DFT results

Q: What does r²SCAN give for the Ba3SrIr2O9 (010) surface (space group C2/c, #15) (top layer Ba (out of BaO), then O (out of BaO) and 4 O and, on the other side, top layer Ba (out of BaO), then 2 Sr, O (out of BaO) and 4 O)?
A: The averaged surface energy E_surf is 0.97 J/m² and the mean tensile surface stress averaged over in-plane directions is 1.3 N/m.

Task: estimate the r²SCAN result for the (100) surface of Co2B (space group Pnma) (ending in Co over 2 B and, on the other side, ending in Co over Co).
Answer: averaged surface energy E_surf 2.60 J/m² and mean tensile surface stress averaged over in-plane directions 4.0 N/m

Task: estimate the r²SCAN result for the TaRu3 (10-11) surface (space group P-6m2, #187) (top layer Ru, then Ru and Ta and, on the other side, top layer Ru, then Ta).
Answer: averaged surface energy E_surf 2.67 J/m² and mean tensile surface stress averaged over in-plane directions 5.0 N/m

Q: What does r²SCAN give for the ordered AgAlSe0.5S1.5 (110) surface (space group C2, #5) (top layer Ag, then S and Ag and, on the other side, top layer S, then Al)?
A: The averaged surface energy E_surf is 0.53 J/m², the filled surface-state level above Ev is 0.30 eV and the mean tensile surface stress averaged over in-plane directions is -0.2 N/m.

Task: estimate the r²SCAN result for the (10-11) surface of Ba4RhO6 (space group R-3c) (ending in O over 2 Ba and, on the other side, ending in Ba over 2 O).
Answer: averaged surface energy E_surf 0.90 J/m² and mean tensile surface stress averaged over in-plane directions 0.5 N/m

Task: estimate the r²SCAN result for the (0001) surface of CaNi4B (space group P6/mmm) (ending in 3 Ni over CaB2 and, on the other side, ending in CaNi2 over 3 Ni).
Answer: averaged surface energy E_surf 1.91 J/m² and mean tensile surface stress averaged over in-plane directions 0.9 N/m

Q: What does r²SCAN give for the (111) surface of Co2VGa (space group Fm-3m) (ending in half a plane of Co over V and, on the other side, ending in half a plane of Co over Ga)?
A: The averaged surface energy E_surf is 2.81 J/m² and the mean tensile surface stress averaged over in-plane directions is 2.1 N/m.

Task: estimate the r²SCAN result for the (110) facet of umangite (Cu3Se2) (top layer Cu2Se2, then Cu and, on the other side, top layer Cu, then Se).
Answer: averaged surface energy E_surf 0.50 J/m² and mean tensile surface stress averaged over in-plane directions 0.8 N/m

Task: estimate the r²SCAN result for the MgFeIr4Ga2 (001) surface (space group P4/mmm, #123) (top layer 2 Ir, then FeGa and, on the other side, top layer MgGa, then 2 Ir).
Answer: averaged surface energy E_surf 2.42 J/m² and mean tensile surface stress averaged over in-plane directions 2.6 N/m

Task: estimate the r²SCAN result for the YSc3O6 (110) surface (space group Ia-3, #206) (top layer O, then ScO, O and 2 Y and, on the other side, top layer ScO, then O and Sc2O2).
Answer: averaged surface energy E_surf 1.39 J/m², filled surface-state level above Ev 0.20 eV, E_CBM − ESS (lowest unoccupied surface state) 0.13 eV and mean tensile surface stress averaged over in-plane directions 0.6 N/m

Task: estimate the r²SCAN result for the Fe5Co6Al (001) surface (space group Immm, #71) (top layer Fe2Co2, then Fe2Co2 and, on the other side, top layer FeCo2Al, then Fe2Co2).
Answer: averaged surface energy E_surf 2.56 J/m² and mean tensile surface stress averaged over in-plane directions 2.3 N/m

Q: What does r²SCAN give for the Sr4Ti4O11 (100) surface (space group Amm2, #38) (top layer Sr2O, then O and, on the other side, top layer O, then Ti2O3)?
A: The averaged surface energy E_surf is 1.15 J/m² and the mean tensile surface stress averaged over in-plane directions is 1.7 N/m.

Task: estimate the r²SCAN result for the ordered Ba0.5Sr0.5Mg (111) surface (space group Fm-3m, #225) (top layer Ba, then Mg and, on the other side, top layer Mg, then Sr).
Answer: averaged surface energy E_surf 0.53 J/m² and mean tensile surface stress averaged over in-plane directions 0.4 N/m

Task: estimate the r²SCAN+rVV10 result for the (10-10) surface of Mn3Cr2Te8 (space group P-3m1) (ending in 2 Te over MnCr2 and, on the other side, ending in 2 Te over 2 Mn).
Answer: averaged surface energy E_surf 0.63 J/m² and mean tensile surface stress averaged over in-plane directions 0.5 N/m

Task: estimate the r²SCAN result for the (11-1) facet of AgHfO(PO4) (space group C2/c, #15) (top layer Ag, then 2 O and, on the other side, top layer O, then Hf).
Answer: averaged surface energy E_surf 0.97 J/m², E_CBM − ESS (lowest unoccupied surface state) 0.19 eV and mean tensile surface stress averaged over in-plane directions 0.1 N/m

Task: estimate the r²SCAN+U result for the Y4MgV3O12 (001) surface (space group P-1, #2) (top layer 1.5 O (out of 2 O), then MgV and, on the other side, top layer 0.5 O (out of 2 O), then Y2O2, 2 O and 2 V).
Answer: averaged surface energy E_surf 1.65 J/m², filled surface-state level above Ev 0.46 eV and mean tensile surface stress averaged over in-plane directions 0.5 N/m

Task: estimate the r²SCAN result for the ScRh2Si2 (001) surface (space group I4/mmm, #139) (top layer Sc, then Si and, on the other side, top layer Si, then 2 Rh).
Answer: averaged surface energy E_surf 1.63 J/m² and mean tensile surface stress averaged over in-plane directions -0.4 N/m

Task: estimate the r²SCAN+rVV10 result for the ordered Ga0.5Al0.5Sb (100) surface (space group P-4m2, #115) (top layer GaSb, then AlSb and, on the other side, top layer AlSb, then GaSb).
Answer: averaged surface energy E_surf 0.73 J/m² and mean tensile surface stress averaged over in-plane directions 0.5 N/m

Task: estimate the r²SCAN result for the PrPdPb (11-21) surface (space group P-62m, #189) (top layer 2 Pd, then 2 Pr and, on the other side, top layer PdPb, then Pr).
Answer: averaged surface energy E_surf 0.89 J/m² and mean tensile surface stress averaged over in-plane directions 1.3 N/m

Task: estimate the r²SCAN result for the Pd5In3 (010) surface (space group Pbam, #55) (top layer Pd, then In and, on the other side, top layer PdIn, then Pd).
Answer: averaged surface energy E_surf 1.28 J/m² and mean tensile surface stress averaged over in-plane directions 2.4 N/m

Q: What does r²SCAN give for the (0001) surface of Ba4SrGa5Sn (space group P-6m2) (ending in BaGa over 3 Ga and, on the other side, ending in Ba over SrSn)?
A: The averaged surface energy E_surf is 0.60 J/m² and the mean tensile surface stress averaged over in-plane directions is 0.7 N/m.

Q: What does r²SCAN give for the Hf2PdSb3 (100) surface (space group P-4m2, #115) (top layer HfPdSb, then HfSb2 and, on the other side, top layer HfSb2, then HfPdSb)?
A: The averaged surface energy E_surf is 1.28 J/m² and the mean tensile surface stress averaged over in-plane directions is 0.5 N/m.

Q: What does r²SCAN give for the chalcopyrite MgSiAs2 (101) surface (top layer half a plane of As, then Mg)?
A: The averaged surface energy E_surf is 0.90 J/m², the E_CBM − ESS (lowest unoccupied surface state) is 0.45 eV and the mean tensile surface stress averaged over in-plane directions is 2.3 N/m.

Task: estimate the r²SCAN result for the ScAl3 (0001) surface (space group P6_3/mmc, #194) (top layer ScAl3, then ScAl3).
Answer: averaged surface energy E_surf 1.35 J/m² and mean tensile surface stress averaged over in-plane directions 2.0 N/m